compound; symmetry; system; functional; computed bandgap [eV]
orthorhombic GdScCu4; Pmna, orthorhombic; 2/2 SL; DFT-r2SCAN; 0.00
perovskite-type RbNbO3; Amm2, orthorhombic; -; GW (G0W0 from r²SCAN); 4.24